DFT results

| Crystal | Symmetry | Case | Functional | Result |
|---|---|---|---|---|
| Cr2MoVN4 | P3m1 | +0.8% biaxial strain in the (0001) plane | MACE-MPA-0 (machine-learned potential) | energy relative to the unstrained structure 1.864 meV/atom; average in-plane stress (tensile positive) 4.113 GPa |
| wurtzite gallium(III) phosphide | - | +1.5% biaxial strain parallel to (11-20) | PET-OMAD-S (machine-learned potential) | energy relative to the unstrained structure 4.638 meV/atom; average in-plane stress (tensile positive) 2.405 GPa |
| KCuH2 | C2/m | +1% uniaxial strain along [001] | r²SCAN | energy relative to the unstrained structure 0.180 meV/atom; applied uniaxial stress (σ > 0 for tension) 0.379 GPa |
| zinc metagermanate | Amm2 | uniaxial strain ε = +3% along [010] | r²SCAN | energy relative to the unstrained structure 8.182 meV/atom; applied uniaxial stress (σ > 0 for tension) 6.229 GPa |